{"compound": "NaFeO₆Br", "space_group": "P312", "method": "LDA+U", "calculated band-gap energy [eV]": 1.0}